Calculated properties

Formula & Space group & Case & Functional & Plasma energy of the free electrons [eV] \\
\hline
In4NbMoS4 & Pm & wavelength: 633, thickness: 10 & r²SCAN, from the optical spectrum & 5.92 \\